Simulation summary

Compound; Symmetry; Case; Theory; Remark; Result
CoPdCu; Imm2; -; DFT-PBEsol; -; "mass per unit volume 10.34 g/cm3; average nearest-neighbor distance 2.551 Å; unit-cell edge length a 2.631 Å; lattice parameter b 3.595 Å; c lattice constant 7.777 Å; avg. NN distance at the Cu site (12 neighbors) 2.588 Å"
Ni3C (nickel carbide); No. 182; -; DFT-PBEsol; -; "mean density of states in a window of roughly ±0.2 eV centred on EF 0.644 states/eV per atom; energy per atom referenced to the R-3c structure 1.71 meV atom⁻¹"
V2Co3NiSi6; No. 160; -; DFT-r2SCAN; -; formation enthalpy -0.31 eV atom⁻¹
La4AgPdSn8; No. 8; -; PET-OMat-S (machine-learned potential); -; cell volume per atom 27.9 Å³/atom
Ba3SrFe2Se9; No. 156; -; DFT-PBEsol; "not the ground state; without LO-TO splitting"; top zone-centre optical mode 214 cm^-1
Pd4AuCuSn2; No. 47; -; DFT-PBEsol; -; "mean density of states in a window of roughly ±0.2 eV centred on EF 0.579 states/eV per atom; Hill shear modulus 36.29 GPa; VRH Young's modulus 101.3 GPa; νH 0.396; polycrystalline longitudinal elastic wave velocity vl 4.166 km/s; transverse elastic wave velocity in the polycrystal 1.731 km/s"
PbMoF6; No. 149; uniaxial [0001] strain of -3%; DFT-r2SCAN; -; cell volume per atom 17.1 Å³/atom
RbB3S5; No. 1; -; r2SCAN50; -; calculated lowest direct band-gap energy E_dir 6.260 eV
Mg2FePN4; No. 42; -; DFT-r2SCAN; -; magnetization M 0.00 μB per atom
Cd3SbCl3; Pm-3m; -; DFT (LDA); -; mean density of states in a window of roughly ±0.2 eV centred on EF 0.116 states/eV per atom
V2Sn2S7Se; No. 156; with the lattice vectors of Nb2Sn2S7Se; DFT-r2SCAN; -; calculated band gap Eg 0.00 eV
Pt3PbSb2; No. 63; -; SOGGA11; -; cell volume per atom 21.1 Å³/atom